We ran transition-state theory on ωB97M-V//r²SCAN+rVV10 on the reaction Mo(CO)6 → Mo(CO)5* + CO at a full inhibitor layer of octylphosphonic acid (bound by OctPO3H2 + OH* → PC8H18O3* + H2O; 4.1 per nm²), less one molecule per cell, on amorphous SiO₂ surface bearing 4.1 OH groups per nm² (surface cell area 1.45 nm², p = 10 Pa) (remark: not checked against measurements; an unconfirmed saddle; one patch of a glass that a learned potential made; the reference layer relaxed to a lower form; the slab has a lower form; with estimated vibrations) and found that its log10 of the rate constant of the reaction from the adsorbed state in s⁻¹ (250 °C) is -6.0. We ran transition-state theory on optB88-vdW//r²SCAN+rVV10 on the reaction [C6H6N]* + HfCp2Me2 → Me* + [C6H6N]Hf(C5H5)2Me* (HfCp2Me2 = bis(cyclopentadienyl)dimethylhafnium) at a full inhibitor layer of aniline (bound by aniline → C6H6N* + ½ H2; 1.9 per nm²), less one molecule per cell, on clean (0001) surface of ruthenium (surface cell area 1.57 nm², p = 10 Pa) (remark: not checked against measurements; from a constrained structure, not a true saddle; with estimated vibrations) and found that its log10 of the rate constant of the reaction from the adsorbed state in s⁻¹ (250 °C) is 7.5. We ran transition-state theory on rev-vdW-DF2//r²SCAN+rVV10 on the reaction O-[C3H9Si]* + HfI4 → O-HfI3* + [C3H9Si]I at a full inhibitor layer of (dimethylamino)trimethylsilane (bound by SiMe3(NMe2) + H* → SiC3H9* + C2H7N; 2.5 per nm²) on amorphous HfO2 with 6.7 OH per nm² (1.19 nm² cell, gas at 10 Pa) (remark: not checked against measurements; one patch of a glass that a learned potential made; with estimated vibrations) and found that its log10 of the rate constant of the reaction from the adsorbed state in s⁻¹ (250 °C) is -5.2. We ran transition-state theory on rev-vdW-DF2//r²SCAN+rVV10 on the reaction RuCp2 → C10H9Ru* + H* (by C-H scission, with the H going to the surface's O; RuCp2 = bis(cyclopentadienyl)ruthenium) on (110)-oriented W with a (2×1) superstructure of O in threefold hollows (one O per two surface W atoms) (surface cell area 1.13 nm², p = 10 Pa) (remark: this method missed its lab check on sticking probabilities; with estimated vibrations) and found that its log10 of the rate constant of the reaction from the adsorbed state in s⁻¹ (250 °C) is 7.8. We ran transition-state theory on HSE06-D3(BJ)//r²SCAN+rVV10 on the reaction HfCl4 → HfCl3* + Cl* at a full inhibitor layer of aniline (bound by aniline → C6H6N* + H*; 2.7 per nm²) on adsorbate-free amorphous Al₂O₃ (surface cell area 1.11 nm², p = 10 Pa) (remark: not checked against measurements; one patch of a glass that a learned potential made; with estimated vibrations) and found that its log10 of the rate constant of the reaction from the adsorbed state in s⁻¹ (250 °C) is -5.0. When the reaction [C4H9S]* + Co(CO)3(NO) → [C4H9S]Co(CO)2(NO)* + CO at a full inhibitor layer of butanethiol (bound by BuSH → C4H9S* + ½ H2; 6.1 per nm²) on bare Cu(111) (1.48 nm² cell, gas at 10 Pa) is calculated with transition-state theory on rev-vdW-DF2//r²SCAN+rVV10 (remark: not checked against measurements; from a constrained structure, not a true saddle; with estimated vibrations), the log10 of the rate constant of the reaction from the adsorbed state in s⁻¹ (250 °C) is -24.0. We ran transition-state theory on optB88-vdW//r²SCAN+rVV10 on the reaction [C6H17N2Si]* + Ru(tmm)(CO)3 → [C6H17N2Si]Ru(tmm)(CO)2* + CO (Ru(tmm)(CO)3 = tricarbonyl(trimethylenemethane)ruthenium) at a full inhibitor layer of bis(dimethylamino)dimethylsilane (bound by SiMe2(NMe2)2 → SiC6H17N2* + ½ H2; 2.0 per nm²) on clean (110) surface of molybdenum (surface cell area 1.54 nm², p = 10 Pa) (remark: not checked against measurements; an upper limit; from a constrained structure, not a true saddle; the true top may be higher; with estimated vibrations) and found that its log10 of the rate constant of the reaction from the adsorbed state in s⁻¹ (250 °C) is -5.7. When the reaction Si-H* + MoO2(acac)2 → Si-MoO2(acac)* + Hacac (MoO2(acac)2 = bis(acetylacetonato)dioxomolybdenum) on H-terminated Si(100)-(2×1), one H per surface dimer atom (surface cell area 2.36 nm², p = 10 Pa) is calculated with transition-state theory on optB88-vdW//r²SCAN+rVV10 (remark: r2SCAN+rVV10 missed its lab check on sticking probabilities; with estimated vibrations), the log10 of the rate constant of the reaction from the adsorbed state in s⁻¹ (250 °C) is -8.4. When the reaction F* + Hf(MeCp)2Me(OMe) → OMe* + Hf(MeCp)2MeF (Hf(MeCp)2Me(OMe) = methoxo(methyl)bis(methylcyclopentadienyl)hafnium) on amorphous Si3N4 with 4.3 F and 4.3 NH per nm² (1.16 nm² cell, gas at 10 Pa) is calculated with transition-state theory on ωB97M-V//r²SCAN+rVV10 (remark: r2SCAN+rVV10 missed its lab check on sticking probabilities; a higher saddle may lie on the way; its edge-sharing tetrahedra may be unusually reactive; one patch of a glass that a learned potential made; the slab has a lower form), the log10 of the rate constant of the reaction from the adsorbed state in s⁻¹ (250 °C) is 0.5. When the reaction [C4H9S]* + MoO2Br2 → Br* + [C4H9S]MoO2Br* at a full inhibitor layer of butanethiol (bound by BuSH → C4H9S* + ½ H2; 5.6 per nm²), less one molecule per cell, on bare (100) face of TiN (surface cell area 1.78 nm², p = 10 Pa) is calculated with transition-state theory on optB88-vdW//r²SCAN+rVV10 (remark: not checked against measurements; a higher saddle may lie on the way; from a constrained structure, not a true saddle; its electronic state is in doubt; the reference layer relaxed to a lower form; the top is only an upper limit; the top may be a constrained point on the way into the layer; the top of the way in, as none of the reaction's own was located; with estimated vibrations), the log10 of the rate constant of the reaction from the adsorbed state in s⁻¹ (400 °C) is 6.4 and the log10 of the forward rate per site in s⁻¹, ignoring the reverse reaction (400 °C) is -3.3. We ran transition-state theory on HSE06-D3(BJ)//r²SCAN+rVV10 on the reaction O-[C3H9Si]* + Ru(EtCp)2 → O-Ru(EtCp)* + [C3H9Si]EtCp (Ru(EtCp)2 = bis(ethylcyclopentadienyl)ruthenium) at a full inhibitor layer of (dimethylamino)trimethylsilane (bound by SiMe3(NMe2) + H* → SiC3H9* + C2H7N; 2.5 per nm²) on amorphous Si₂N₂O surface model with NH₂, OH and NH groups at respective areal densities of 1.7, 3.4 and 3.4 nm⁻² (surface cell area 1.18 nm², p = 10 Pa) (remark: not checked against measurements; from a constrained structure, not a true saddle; its edge-sharing tetrahedra may be unusually reactive; one patch of a glass that a learned potential made; the slab has a lower form; with estimated vibrations) and found that its log10 of the rate constant of the reaction from the adsorbed state in s⁻¹ (250 °C) is -40.7. When the reaction O-H* + Ru(cymene)(chd) → O-Ru(cymene)(chd·H)* (Ru(cymene)(chd) = (1,3-cyclohexadiene)(p-cymene)ruthenium) on amorphous MoO3 with 4.1 OH per nm² (a model of molybdenum's native oxide) (1.46 nm² cell, gas at 10 Pa) is calculated with transition-state theory on optB88-vdW//r²SCAN+rVV10 (remark: r2SCAN+rVV10 missed its lab check on sticking probabilities; a lower path may exist; an upper limit; from a constrained structure, not a true saddle; one patch of a glass that a learned potential made; with estimated vibrations), the log10 of the rate constant of the reaction from the adsorbed state in s⁻¹ (250 °C) is 0.9. We ran transition-state theory on rev-vdW-DF2//r²SCAN+rVV10 on the reaction Ru(EtCp)2 → C14H17Ru* + H* (by C-H scission; Ru(EtCp)2 = bis(ethylcyclopentadienyl)ruthenium) at a full inhibitor layer of (dimethylamino)trimethylsilane (bound by SiMe3(NMe2) + H* → SiC3H9* + C2H7N; 2.5 per nm²) on native-oxide model for ruthenium consisting of a disordered RuO₂ layer on Ru(0001) with 3.8 OH per square nanometre (surface cell area 1.57 nm², p = 10 Pa) (remark: not checked against measurements; from a constrained structure, not a true saddle; its electronic state is in doubt; one patch of a glass that a learned potential made; with estimated vibrations) and found that its log10 of the rate constant of the reaction from the adsorbed state in s⁻¹ (250 °C) is -12.5 and its log10 of the forward rate per site in s⁻¹, ignoring the reverse reaction (250 °C) is -21.7.